First-principles data

Hf3SnO8 [Immm]; GGA-PBE; hole eff. mass (directional harmonic avg.) 1.989 m0
MoW2S3Se3 [Cm]; PBE+D3(BJ); hole eff. mass (directional harmonic avg.) 0.755 m0
(110)-oriented L10 PtCo surface, 5.7 Å slab; rVV10; density of electronic states g(E) within roughly 0.2 eV on either side of the Fermi level 1.500 states/eV per atom; spin polarization P close to the Fermi level -67.25 %; highest spin moment of any atom 2.053 μ_B
(100)-oriented BaSi surface [Cmcm], 7.6 Å slab; PBE+D3; density of electronic states g(E) within roughly 0.2 eV on either side of the Fermi level 0.875 states/eV per atom
(110)-oriented alpha-WB surface, 4.4 Å slab; r2SCAN meta-GGA (remark: doubtful: it includes the strain energy of another functional's geometry); surface energy 2.5 J m⁻²
MoCr3O8 [Pm], N substituting for O (site 1 of 8), 12.5% N; HSEsol; total spin magnetic moment of the cell 7 μ_B; highest spin moment of any atom 2.221 μ_B
TaMoTe4 [P-6m2], neutral antisite Mo on the Ta sublattice, 24-atom supercell; rev-vdW-DF2 (remark: doubtful: the cells may differ in a second way, such as a distortion that only some of them made, so their differences needn't come from the stated change); density of electronic states g(E) within roughly 0.4 eV on either side of the Fermi level 0.354 states/eV per atom
In5P2AsSb2 [Cm]; PET-OMat-S (machine-learned potential); Debye temperature from elastic constants 231.7 K
rhombohedral perovskite AlLaO3, Zr incorporated on the La sublattice, 1 in every 8 substituted; r2SCAN meta-GGA; total spin magnetic moment of the cell 1 μ_B; highest spin moment of any atom 0.369 μ_B
ZrHfS3Se [Pm], isolated sheet, 2 monolayers; PBE+D3(BJ); IP 6.0 eV
Ti3C2Ge [P63/mmc], Nb substituting for Ti (6-fold site), 1 in 24; LAK (remark: doubtful: it includes the strain energy of another functional's geometry); substitution energy 0.6 eV
(110)-oriented rutile SnO2 surface [P42/mnm], 10.2 Å slab; revPBE+D3(BJ) (remark: doubtful: it includes the strain energy of another functional's geometry); surface energy 1.4 J m⁻²
(100)-oriented NiCoSi surface [Pmn21], 7.4 Å slab; GGA-PBE; density of electronic states g(E) within roughly 0.2 eV on either side of the Fermi level 1.083 states/eV per atom
Au3Ag [Pm-3m]; DFT-LDA; density of electronic states g(E) within roughly 0.4 eV on either side of the Fermi level 0.265 states/eV per atom; G_VRH 32.43 GPa; isotropic Young's modulus in the Voigt–Reuss–Hill (VRH) scheme 91.76 GPa; mixing enthalpy (reference states: Ag and Au, both in space group Fm-3m) -48.26 meV atom⁻¹
NiTaSi [F-43m], neutral Si vacancy, 24-atom supercell, elemental reference states; GGA-PBEsol; E_f 2.2 eV
HfTiSi2 [Pmc21], (010) surface, 10.3 Å film; r2SCAN+D3(BJ)-ATM+SOC; density of electronic states g(E) within roughly 0.2 eV on either side of the Fermi level 0.643 states/eV per atom